With r2SCAN+rVV10, we obtain for Hf(Zr) substitutional point defect at the 180° domain wall with (100) wall plane in FE orthorhombic Pca2_1 Hf$_{0.5}$Zr$_{0.5}$O$_2$ (tetragonal pattern preserved, polar layers aligned, layered cation ordering alternating along c, charge state 0, defect at (0.5, 0, 0.5) in the nonpolar parent cell, one defect per 51 Å² of wall area, wall motion with O remaining inside its cation tetrahedron) (remark: not checked against measurements; depends on the cell's width) an energy barrier for moving the defect-free domain wall over the same wall area of 0.281 eV.

Calculations on Nb in place of Ti at the 180° domain wall on (100) in tetragonal PbTiO3 (with a and b clamped to SrTiO3, charge +1, defect at (0.5, 0.5, 0.5) of the non-polar parent's cell, one defect per 65 Å² of wall, wall moving held flat) with PBEsol on r2SCAN+rVV10 geometries (remark: not checked against measurements) yield an energy barrier for moving the defect-free domain wall over the same wall area of 0.317 eV.